Calculated properties

[transition-state theory on optB88-vdW//r²SCAN+rVV10] clean (110) facet of Mo, reaction Mo(MeCp)(CO)2(NO) → Mo(MeCp)(CO)2(NO)* (between the inhibitors; Mo(MeCp)(CO)2(NO) = dicarbonyl(methylcyclopentadienyl)(nitrosyl)molybdenum) at a full inhibitor layer of (dimethylamino)trimethylsilane (bound by SiMe3(NMe2) → SiC5H14N* + ½ H2; 2.0 per nm²), lateral cell area 1.54 nm², under 10 Pa of gas (remark: not checked against measurements; from a constrained structure, not a true saddle; the inhibitors move aside, over an unknown barrier; the top may be a constrained point on the way into the layer; with estimated vibrations): log10 of the net rate per site in s⁻¹ at 150 °C, for this reaction in the absence of competing ones = 0.1, log10 of the net rate per site in s⁻¹ at 250 °C, for this reaction in the absence of competing ones = -0.3, log10 of the net rate per site in s⁻¹ at 350 °C, for this reaction in the absence of competing ones = -0.5
[transition-state theory on rev-vdW-DF2//r²SCAN+rVV10] amorphous Si2N2O slab bearing NH2 (1.7 nm⁻²), OH (3.4 nm⁻²) and NH (3.4 nm⁻²), reaction MoF6 → MoF5* + F* (opening one of the surface's Si-N bonds), lateral cell area 1.18 nm², under 10 Pa of gas (remark: this method missed its lab check on sticking probabilities; a higher saddle may lie on the way; includes a surface proton's move; its edge-sharing tetrahedra may be unusually reactive; one patch of a glass that a learned potential made; the slab has a lower form; with estimated vibrations): log10 of the net rate per site in s⁻¹ at 150 °C, for this reaction in the absence of competing ones = -8.0, log10 of the net rate per site in s⁻¹ at 250 °C, for this reaction in the absence of competing ones = -6.8, log10 of the net rate per site in s⁻¹ at 350 °C, for this reaction in the absence of competing ones = -5.9, log10 of the net rate per site in s⁻¹ at 450 °C, for this reaction in the absence of competing ones = -5.6